DFT (LDA) gives FeB-type HfSi(001) (12.9 Å film) a surface energy σ of 2.72 J/m2. DFT-PBE predicts that the neutral S vacancy (VS) in trigonal SSe₂Zn₃ (No. 156) (24-atom cell) has a calculated largest spacing between adjacent energy levels near the Fermi level of 1.125 eV and a calculated energy gap between occupied and unoccupied states of 1.125 eV. DFT-PBEsol gives orthorhombic HfMoO₅(100) (No. 31) (3.8 Å film) an E_vac − E_CBM of 4.32 eV. DFT-HSE06 predicts that trigonal CsF₆RbSn(112̄0) (No. 156) (9.3 Å film) has a calculated smallest direct gap of 7.343 eV. DFT-PBE predicts that triclinic AlGa₆O₁₂Sc (No. 1) has a lattice parameter along the a axis of 6.210 angstrom, a unit-cell parameter b of 6.387 angstrom and a unit-cell parameter c of 6.705 angstrom. SevenNet-0 (machine-learned potential) gives tetragonal O₈P₂ScY (No. 119) an average volume per atom of 11.6 Å^3/atom. DFT-PBEsol predicts that rhombohedral AlAsGaSb(112̄0) (No. 160) (6.3 Å film) has a WF of 4.98 eV. DFT-PBEsol predicts that Zn replacing Ga (ZnGa) in CuAu-type CuGaSe₂ (1 in 8) has a substitution energy E_sub of 0.02 eV. DFT-PBE gives a neutral O interstitial in W2MoS6 (Cm) (27-atom cell, from the pure elements) (remark: doubtful: it includes the strain energy of another functional's geometry) an energy of formation of 2.33 eV. DFT-r2SCAN predicts that hexagonal BiIn₂(112̄0) (No. 187) (5.4 Å film) has a DOS near EF (about ±0.2 eV) of 0.390 states/eV per atom. In experiments on O2Ti (rutile, P42/mnm), the mean surface energy is 2.2 J/m² (surface enthalpy). DFT-PBE gives trigonal O₂Ti(101̄1) (No. 152) (3.9 Å film) a surface energy σ of 0.53 J/m2. Experimentally, AlP (zincblende, F-43m) has a band gap of 2.42 eV (300 K, indirect). optB88-vdW predicts that 2H-AlP has a calculated band gap of 2.03 eV. DFT-r2SCAN predicts that Mo substituting for Ti in Hf2TiC3 (P-3m1) (1 in 4) has a DOS near EF (about ±0.4 eV) of 0.211 states/eV per atom. DFT-r2SCAN predicts that Cl replacing S (ClS) in cubic Li₃NbS₄ (No. 215) (1 in 16) (remark: doubtful) has an atomic volume change ΔΩ/Ω0 of -0.306 %. PBE+D3(BJ) predicts that neutral interstitial H (Hᵢ) in B1 InN (32-atom cell) has a DOS near EF (about ±0.4 eV) of 0.053 states/eV per atom. DFT-PBEsol gives an isolated sheet of Ga₃SSe₂ (remark: doubtful) an E_vac − E_CBM of 3.79 eV. PW91 predicts that C replacing N (CN) in w-BN (No. 186) (1 in 18) (remark: doubtful: it includes the strain energy of another functional's geometry) has a substitution energy E_sub of 4.23 eV. DFT-PBE gives rhombohedral As₂BeGe(112̄0) (No. 160) (9.7 Å film) an E_vac − E_CBM of 4.81 eV. PW91 gives a (001) slab of Co (about 12 Å thick, with Fe for the outermost Co) a DOS near EF (about ±0.2 eV) of 1.272 states/eV per atom, a spin polarization near EF of -71.33 % and a largest on-site spin moment of 2.720 μB. DFT (LDA) gives an isolated sheet of 2H-S₂Ta (No. 194) (3 layers) a DOS near EF (about ±0.2 eV) of 0.751 states/eV per atom. MACE-MPA-0 (machine-learned potential) gives a neutral Ti-on-Sr antisite (TiSr) in tetragonal O₆Sr₂TiZr (No. 87) (30-atom cell, from the pure elements) an energy of formation of 2.21 eV. WC gives Co3AlFe2 (P-3m1) a calculated band gap of 0.00 eV. WC predicts that MgCdZn2O4 (I-42m) has a formation energy from the elements of -1.67 eV/atom. PBE+D3(BJ) predicts that an isolated sheet of orthorhombic Nb₂S₃Te (No. 31) (4 layers) has a cleavage energy Ecl of 0.58 J/m2.